Formula  System  Functional  Quadrupole coupling eQVzz/h of ¹¹⁵In [MHz]  Field-gradient asymmetry η  Net spin on the atom (in its Voronoi cell) [electrons]  Net s spin on the atom (in its PAW sphere) [electrons]  Net p spin on the atom (in its PAW sphere) [electrons]
cubic In$_2$O$_3$  O-site vacancy paired with Mg incorporated on the In sublattice, charge +2, spin 1/2, on the In site with 6 O at a mean 2.19 Å, about C1 symmetry, nucleus: In with 6 O at 2.15 to 2.26 Å, 2.26 Å from the atom with the most spin  HSE  145  0.56  -0.004  -0.002  -0.004